Calculated properties

HSE gives Ga2B2NAs3 (Cm, no. 8) a lowest zone-centre optic mode frequency (negative when imaginary) of -597.1 cm⁻¹.

r2SCAN+D3(BJ) predicts that Zr3PtSe8 (P-3m1, no. 164) (pressurized to 6 GPa) has a lowest zone-centre optic mode frequency (negative when imaginary) of 30.00 cm⁻¹.

rVV10 gives ordered Sn0.75Ge0.25S0.5Se1.5 (P3m1, no. 156) (under uniaxial strain of +1.2% in the [1-100] direction) a lowest zone-centre optic mode frequency (negative when imaginary) of 16.01 cm⁻¹.

GGA-PBEsol predicts that Ta4Cr3 (P6/mmm, no. 191) (under uniaxial strain of +2.4% in the [0001] direction) has a lowest zone-centre optic mode frequency (negative when imaginary) of 107.9 cm⁻¹.

GGA-PBEsol gives CaNiCuSi2 (I-4m2) a lowest zone-centre optic mode frequency (negative when imaginary) of 117.2 cm⁻¹.

MACE-MPA-0 (machine-learned potential) predicts that Ta2Mn (P21/m) has a lowest zone-centre optic mode frequency (negative when imaginary) of 62.54 cm⁻¹.

GGA-PBEsol predicts that GaAlBi2 (R3m) (remark: metallic, and in good metals electrons carry most of the heat; the lattice part leaves out scattering by electrons, so may be too high) has a lowest zone-centre optic mode frequency (negative when imaginary) of 28.05 cm⁻¹, a mean phonon thermal conductivity κph at a temperature of 300 K of 12.36 W/(m·K), a κL perpendicular to c at 300 K of 12.34 W/(m·K), a lattice thermal conductivity κL along c at 300 K of 12.41 W/(m·K) and an orientation-averaged phonon thermal conductivity at 300 K for isotopically pure material of 12.41 W/(m·K).

GGA-PBEsol gives LaFeF6 (Fm-3m, no. 225) (+0.8% equibiaxial strain in (110)) a lowest zone-centre optic mode frequency (negative when imaginary) of 14.68 cm⁻¹.

GGA-PBEsol gives NaAsH2 (Cm) a lowest zone-centre optic mode frequency (negative when imaginary) of 74.67 cm⁻¹.

GGA-PBEsol gives BaAg2HfSe3S (P1, no. 1) a lowest zone-centre optic mode frequency (negative when imaginary) of 34.29 cm⁻¹, a relative permittivity εr (electronic contribution, averaged over directions) of 7.699 and a zero-frequency electronic refractive index (directional average) of 2.775.

HSEsol predicts that Ca2PtPd (Fm-3m, no. 225) has a lowest zone-centre optic mode frequency (negative when imaginary) of 67.68 cm⁻¹.

AM05 predicts that LaCu2BiO2Se2 (P4mm, no. 99) (+1.5% equibiaxial strain in (100)) has a lowest zone-centre optic mode frequency (negative when imaginary) of 43.02 cm⁻¹.

PET-OMat-S+D3(BJ) (machine-learned potential) predicts that ZnIn2SnN4 (I-4, no. 82) (+2.25% [100]/[001] shear strain) has a lowest zone-centre optic mode frequency (negative when imaginary) of 122.5 cm⁻¹.

r²SCAN predicts that Ti6HfNb2In3 (Cmmm, no. 65) (-1.2% equibiaxial strain in (001)) has a lowest zone-centre optic mode frequency (negative when imaginary) of 38.71 cm⁻¹.

GGA-PBEsol gives CoAgTe4 (P2/m, no. 10) (pressurized to 1 GPa) a lowest zone-centre optic mode frequency (negative when imaginary) of 66.68 cm⁻¹.

GGA-PBEsol predicts that NiSiP2 (P-4m2, no. 115) has a lowest zone-centre optic mode frequency (negative when imaginary) of 135.0 cm⁻¹.